Computed values

scalar-relativistic LDA predicts that the nickel–technetium neutral-atom pair in isolation (lowest electronic state found, head-on collision, vs. center-of-mass energy) (remark: not checked against measurements) has a distance of closest approach (at 1 eV) of 1.580 Å, a distance of closest approach (at 3 eV) of 1.525 Å, a distance of closest approach (at 10 eV) of 1.400 Å, a distance of closest approach (at 30 eV) of 1.229 Å, a distance of closest approach (at 100 eV) of 1.010 Å and a distance of closest approach (at 300 eV) of 0.803 Å.
rev-vdW-DF2 gives the band of the antisymmetric C-H stretch of CH3 bonded to N (the higher in wavenumber of 2 such; 2 modes per cell) at the reacting site after the step O-H* + SiMe2(NMe2)2 → O-SiMe2(NMe2)* + HNMe2 on hydroxylated α-Al₂O₃(0001) surface with 15.3 bridging OH groups per nm² (supercell cross-section 1.4 nm²) (remark: not checked against measurements; the product may have lower forms) an infrared intensity (per cell, field normal to the surface) of 6.4 km/mol.
r2SCAN on r2SCAN+rVV10 geometries gives the reaction Si-O + HCl → Si-Cl + H-O of one molecule with one Si-O bond in amorphous SiO₂ with one OH group per six Si atoms (Si₃₆O₇₅H₆ model) (for the bond with the lowest-energy transition state found) (remark: barely checked against measurements; the glass is a bond-switching model; probably about 0.2 eV too low, to judge by coupled cluster on molecules; a higher saddle may lie on the way) an activation barrier (from the molecule's lowest state beside the bond) of 1.08 eV.
ωB97X-D3(BJ) gives gaseous NiClBr⁻ (doublet, anion of: bromochloronickel) a Ni-Cl distance of 2.159 Å, a Ni-Br distance of 2.292 Å and a Br-Ni-Cl angle of 179 degrees.
PBEsol on r2SCAN geometries gives substitutional Cu on the Ru site in amorphous Ru₇₀Ta₃₀ (site average) (remark: not checked against measurements; a learned potential made the glass; sites were chosen for an easy hop of the host's atom) a binding energy to a neighbouring Ru vacancy (positive if they attract) of 0.09 eV and a barrier to hop into a neighbouring Ru vacancy of 0.27 eV.
rev-vdW-DF2 predicts that the bond-breaking step that turns adsorbed CO₂ into adsorbed CO plus oxygen adatom on Ni/Si-terminated NiSi(111) has a O-C distance in the transition state (breaking bond) of 1.87 Å, a magnitude of the transition state's imaginary frequency (rigid slab) of 296 cm-1, a net Bader charge on the adsorbate in the transition state of -1.35 e and a zero-point correction to the forward barrier of -0.05 eV.
r2SCAN+rVV10 predicts that adsorbed WCl₅ on a bare monoclinic HfO₂ (1̄11) surface (intact molecule, surface coverage 0.76 nm^-2) has a net Bader charge on the adsorbate of -0.35 e, a vacuum level shift on adsorption of 0.76 eV and a magnitude of the adsorbate's Hirshfeld spin moment of 1.00 μB.
harmonic transition-state theory on r2SCAN+rVV10//rev-vdW-DF2 predicts that the reaction Ru(acac)2(CO)2* → Ru(acac)(CO)2* + acac* on Ru(0001) precovered with 5.7 NH per nm² (1.59 nm² cell, acac: acetylacetonate) (remark: the same calculation in rev-vdW-DF2 missed its lab check on clean surfaces' barriers; DFT didn't follow the whole path; may be too fast, as any rise to the separated fragments isn't counted) has a log10 of the forward rate constant in s⁻¹ (200 °C) of 5.3, a log10 of the forward rate constant in s⁻¹ (300 °C) of 6.9 and a log10 of the forward rate constant in s⁻¹ (400 °C) of 8.0.
r2SCAN+rVV10//rev-vdW-DF2 gives the reaction AlH(CH3)2* + IrCl(CO)3* → AlH(CH3)2Cl* + Ir(CO)3* on Al/Ir-terminated IrAl(110) (remark: the same calculation in rev-vdW-DF2 missed its lab check; a bond is so stretched that an adsorbate may be little more than its pieces; the barrier may be far too high, as the path may not begin at the reactant's lowest pose; only an estimate, as no saddle converged) an activation barrier from the separately adsorbed reactants of 0.64 eV.
ωB97M-V//r2SCAN+rVV10 predicts that the reaction HfCl4 → HfCl3* + Cl* on hydroxylated m-ZrO₂(1̄11), bridging OH coverage 4.5 nm⁻² (simulation cell cross-section 1.33 nm²) (remark: r2SCAN+rVV10 missed its lab check on barriers; an unconfirmed saddle; the saddle may be that of another motion) has a transition-state energy (relative to the separated reactants) of -2.31 eV.
r2SCAN meta-GGA gives a defect pair of a Sc-on-Si substitution and a C interstitial in 4H-silicon carbide in P6₃mc, no. 186 (4H polytype, charge -2, Cs symmetry, local vibrational mode: the highest of 3, mainly a stretch of C-C) a harmonic wavenumber of 1498 cm-1, a harmonic wavenumber (¹³C in place of ¹²C at the defect's C) of 1470 cm-1 and a harmonic wavenumber (¹³C in place of ¹²C at a C 1.38 Å from the defect's C) of 1470 cm-1.
r2SCAN+rVV10 on rescaled rev-vdW-DF2 geometries predicts that Nb_Ti in TiSi₂(111) (C54 phase, Si-terminated, site depth 1.8 Å) (indices refer to a cell with a < b < c) (remark: the same calculation in rev-vdW-DF2 missed its lab check on pure metals; the clean surface is partly reconstructed) has a substitution energy (Nb taken from solid Nb, Ti returned to solid Ti) of 0.14 eV.
ωB97M-V/SMD//B3LYP-D4 predicts that HF-mediated Si–N bond cleavage in the SiF₃-NHSiH₃ cluster model of SiN_x in water (3 added explicit waters, c(etchant) = 1 mol/L, along the associative path) (remark: this method missed its lab check) has a Gibbs energy of the third intermediate relative to the separated reactants (adduct, 25 °C) of -49.9 kJ/mol, a Gibbs energy of the fourth transition state relative to the separated reactants (Si-N breaks and H transfer, 25 °C) of -4.1 kJ/mol and a Gibbs energy of the product complex relative to the separated reactants (25 °C) of -63.0 kJ/mol.
ωB97M-V//ωB97X-D3(BJ) predicts that the gas-phase bond fission of SiClI yielding SiI + Cl (remark: not checked against measurements) has a bond dissociation energy at 0 K of 4.40 eV.
PBE0-D3(BJ)//ωB97X-D3(BJ) predicts that the gas-phase electron-impact dissociative ionization ZnBrI + e⁻ → I⁺ + ZnBr + 2e⁻ (remark: not checked against measurements) has a thermochemical threshold energy at 0 K of 13.57 eV.
r2SCAN+rVV10//rev-vdW-DF2 gives Si(CH₃)(OC(CH₃)(CHC(CH₃)(O)))(ads) on Cu(111) (remark: the same calculation in rev-vdW-DF2 missed its lab check) a formation energy (against CH4(g), SiH4(g), H2O(g) and H2(g)) of 4.83 eV.
RPBE//rev-vdW-DF2 gives Mo(cyclo[CCHCHCHCHCH])(C6H6) adsorbed on Si-terminated Mo5Si3(110) (remark: the same calculation in rev-vdW-DF2 missed its lab check) a formation energy (against Mo(s), CH4(g) and H2(g)) of 15.00 eV.
r2SCAN on HSE06 geometries gives a Se-on-O substitution in monoclinic IGZO in P2/m, no. 10 (Ga and Zn ordered in rows, charge +1, spin 1/2, on the O site with 2 Ga and 2 Zn at a mean 2.03 Å, about Cs symmetry, nucleus: Se with 2 Ga at 2.33 Å and 2 Zn at 2.35 to 2.51 Å, part of the defect and with the most spin) (remark: this charge is never the stable one; the isotropic part lacks core polarization; in a test radical the isotropic part was over 25% off the all-electron value) an isotropic ⁷⁷Se hyperfine coupling a of 127 MHz and an axial ⁷⁷Se hyperfine coupling b (A∥ = a + 2b) of 297 MHz.
r2SCAN+rVV10 gives one Ar atom in low-density amorphous SiO₂ network (remark: not checked against measurements; the glass is a bond-switching model) a solution energy at the lowest site (from the free gas, negative if bound, median over 5 cells) of -0.23 eV and a solution energy at the lowest site with zero-point energy (from the free gas, negative if bound, median over 5 cells) of -0.22 eV.
rev-vdW-DF2 gives the reaction Ru(acac)(CO)2* → Ru(acac)(CO)* + CO* on Al-terminated RuAl(100) (acac: acetylacetonate) (remark: this method missed its lab check) an activation barrier from the adsorbed reactant of 1.63 eV.
r2SCAN+rVV10 predicts that AlMe2Cl adsorbed on fluorinated rutile TiO2(110), with 5.2 terminal F and 5.2 bridging F per nm² (intact molecule, surface coverage 0.87 nm^-2) (remark: the gap nearly closes, so it's sensitive to the cell and method; the surface is metastable, as it has a lower form; at best metastable, as a reacted form is lower in r2SCAN+rVV10) has a deformation energy of the surface of 0.97 eV, a deformation energy of the adsorbate of 0.87 eV, an interaction energy of the deformed adsorbate and surface of -3.00 eV and a nonlocal dispersion term of the adsorption energy of -0.30 eV.
rev-vdW-DF2 gives the Mo(HCl)(NH)Cl₃ adsorbate on the mixed molybdenum/nitrogen termination of beta-Mo₂N(001) (remark: this method missed its lab check) a formation energy (against Mo(s), HCl(g), NH3(g) and H2(g)) of -5.88 eV.
LAK on r2SCAN geometries gives an In atom (bonded to 5 O; 3.95 Å from the defect) at interstitial H (charge -1; as H on metal; nearest metals In at 1.9 Å, In at 2.0 Å, In at 2.4 Å, Ga at 2.7 Å and Ga at 3.2 Å) in amorphous oxide of In and Ga in the atomic ratio 2:1 (remark: such values missed their lab check, which had only other elements; a learned potential made the glass; usually not the lowest form at this charge) a quadrupole coupling C_Q of ¹¹⁵In of -266 MHz.
r2SCAN on r2SCAN+rVV10 geometries predicts that the reaction Si-CH3 + HCl → Si-Cl + CH4 of one molecule with one Si-CH3 bond in hydrogenated amorphous silicon carbon nitride (SiCN:H) with 39 at.% H (model composition Si₃₆N₂₂C₂₈H₅₄) (one bond selected for low E_TS, r = 1.87 Å, θ(Si–C–X) = 111°/111°/112°, nearest neighbors of attacked Si: 1 N and 3 C, of leaving C: 3 H and 1 Si) (remark: not checked against measurements; the glass is a bond-switching model) has an energy of the molecule beside the bond before it reacts (relative to the free gas and the empty glass) of -0.02 eV.
r2SCAN meta-GGA gives an undercoordinated Si site (three C neighbors, one dangling bond) to which H has been added near the boundary between SiO₂ and 4H-SiC(11̄00) (site 0.4 Å into 4H-SiC from slab interface 2) (remark: one site in one model; a lower structure may be missing; the same calculation in HSE06 missed its lab check) a binding energy (positive if bound) relative to a free H atom (Fermi level at the VBM of 4H-SiC) of 1.85 eV, a binding energy (positive if bound) relative to a free H atom (Fermi level at mid-gap of 4H-SiC) of 3.15 eV and a binding energy (positive if bound) relative to a free H atom (Fermi level at the CBM of 4H-SiC) of 3.66 eV.
r2SCAN meta-GGA gives La,Ga-codoped m-Hf₀.₅Zr₀.₅O₂ (P21/c), 3.12% La and 3.12% Ga per cation site, compensating V_O on 1.56% of O sites (fully relaxed Hf₁₅Zr₁₅LaGaO₆₃ supercell, one special quasi-random structure) (remark: not checked against measurements) a mean optical permittivity of 4.67.
PBEsol ΔSCF on r2SCAN+rVV10 geometries predicts that a Cl atom (bonded to Mo; one of 2 alike) of intact adsorbed MoO2Cl2 on Si(100)(2×1) with 0.5 ML NH₂ and 0.5 ML H paired on each dimer, with NH₂ confined to one side of the row (at a coverage of 0.85/nm²) (remark: its lab check passed, but had no case like this; at best metastable, as a reacted form is lower) has a core-level Cl 2p3/2 binding energy (from the vacuum level of the adsorbate-free surface, calibrated to one measured line) of 202.56 eV.
RPBE ΔSCF on r2SCAN+rVV10 geometries gives a C atom (bonded to H, 2 C and Ru; one of 5 alike) of intact adsorbed RuCpEt(CO)2 on clean Mo(110) (at a coverage of 0.89/nm²) (remark: not checked against measurements) a core-level C 1s binding-energy shift (relative to C bonded to H, 2 C and Ru in gaseous RuCpEt(CO)2, after adding the adsorbate-free surface's work function) of -1.49 eV.
r2SCAN meta-GGA gives a Ga atom (neighbours O at 1.79, 1.81, 1.81 and 1.97 Å; nearest metal Ga at 2.84 Å; 2.7 Å from the defect) at interstitial H (charge 0; as unbonded H; nearest metals Ga at 2.4 Å, Ga at 2.7 Å, Ga at 2.8 Å, Ga at 2.9 Å and Ga at 3.0 Å) in Ga₂O₃ (amorphous) (remark: a learned potential made the glass; this method's Ga and In couplings were 30 to 70% too small in two measured radicals; the isotropic part lacks core polarization; this form is never the stable one in HSE06) an isotropic ⁶⁹Ga hyperfine coupling of -22.0 MHz, a principal ⁶⁹Ga hyperfine value (smallest in size) of -21.6 MHz, a principal ⁶⁹Ga hyperfine value (middle in size) of -21.9 MHz and a principal ⁶⁹Ga hyperfine value (largest in size) of -22.6 MHz.
r2SCAN meta-GGA gives an Mg atom dissolved interstitially in amorphous Si₂N₂O (q = 0, cell-to-cell mean) (remark: not checked against measurements; a learned potential made the glass; a lower path may be missing; the guest binds to a flaw of the glass in some cells) a barrier to migrate 10 Å from its lowest site of 3.28 eV.
HSE06 on r2SCAN+rVV10 geometries gives a free-standing (100) slab of polar orthorhombic (Pca21) Hf₀.₅Zr₀.₅O₂ with 6 cation layers (unpassivated surfaces, -1.5% equibiaxial strain, polar direction c, Hf and Zr ordered in alternate layers) (remark: not checked against measurements) a surface energy (mean of both faces, relative to the equally strained crystal) of 1.5 J/m², an energy relative to the bulk monoclinic (P21/c) phase without strain of 464.4 meV per cation, an energy of the equally strained crystal that it was cut from relative to the bulk monoclinic (P21/c) phase without strain of 88.5 meV per cation and a vacuum level at the polarization's positive face minus that at its negative face of -0.19 eV.
LC-ωPBE-D3(BJ)/SMD//B3LYP-D4 gives aqueous Ge-O scission with HF as the etching species (GeF₃-OSiH₃ cluster for SiGe oxide) (3 added explicit waters, c(etchant) = 1 mol/L, along the associative path) (remark: this method missed its lab check; no saddle was found, so a constrained structure stands in for it; in ωB97M-V/SMD it lies below a neighboring minimum, so is no barrier from that side) a Gibbs energy of the first transition state relative to the separated reactants (Ge-O forms, 25 °C) of 32.8 kJ/mol.